reaction of adsorbed MoO2Br2 with adsorbed H to form adsorbed MoO2Br and adsorbed HBr on the Si-terminated (110) facet of Mo5Si3
functional: rev-vdW-DF2
remark: a much lower path may exist
Mo-Br distance in the transition state (breaking bond): 3.07 Å
Br-H distance in the transition state (forming bond): 1.48 Å
magnitude of the transition state's imaginary frequency (rigid slab): 15 cm-1
net Bader charge on the adsorbate in the transition state: -0.66 e
zero-point correction to the forward barrier: -0.04 eV